DFT results

[r2SCAN] GaNTi2 in P63/mmc: highest zone-centre line's slope with pressure = 4.42 cm⁻¹ per GPa, highest zone-centre line's Grüneisen parameter = 1.27, highest Raman-active line's slope with pressure = 2.37 cm⁻¹ per GPa, least Grüneisen parameter of a zone-centre line above 50 cm⁻¹ = 1.10, bulk modulus under hydrostatic pressure = 172 GPa, highest vibration at Γ, without the longitudinal shift = 600 cm⁻¹
[r2SCAN] calcite-type AlBO3: highest zone-centre line's slope with pressure = 3.76 cm⁻¹ per GPa, highest zone-centre line's Grüneisen parameter = 0.66, highest Raman-active line's slope with pressure = 3.76 cm⁻¹ per GPa, least Grüneisen parameter of a zone-centre line above 50 cm⁻¹ = -0.08, bulk modulus under hydrostatic pressure = 221 GPa, highest vibration at Γ, without the longitudinal shift = 1266 cm⁻¹